Simulation summary

formula; system; functional; remark; result
Au_5 on fully CH3-terminated Si(111) (one CH3 on each top Si atom); lowest form found, unreacted with the surface; rev-vdW-DF2; "the same calculation in r2SCAN+rVV10 missed its lab check; a larger cell may hold a lower, longer shape"; "E/atom above the bulk metal 1.47 eV; E_bind per atom, free-atom reference (positive = stable) 1.90 eV; energy required to break up into separate 3- and 2-atom clusters on the surface 1.79 eV"
a 5-atom Ru cluster on a free monolayer of MoS2, with one top S in 16 missing; lowest form found, unreacted with the surface; rev-vdW-DF2; the same calculation in r2SCAN+rVV10 missed its lab check; "E/atom above the bulk metal 2.14 eV; E_bind per atom, free-atom reference (positive = stable) 5.02 eV"
Pd_2 cluster on α-cristobalite SiO2(101) with 4.9 single silanols per nm²; lowest form found, unreacted with the surface; r2SCAN+rVV10; "this method missed its lab check; this method wrongly makes the bulk metal magnetic"; E/atom above the bulk metal 2.72 eV
palladium cluster (n = 5) on a bare TiN(111) substrate with an titanium-terminated surface; lowest form found, unreacted with the surface; RPBE; "the same calculation in r2SCAN+rVV10 missed its lab check; a larger cell may hold a lower, longer shape; the slab's magnetism may be an artefact; this method wrongly makes the bulk metal magnetic"; E/atom above the bulk metal -1.01 eV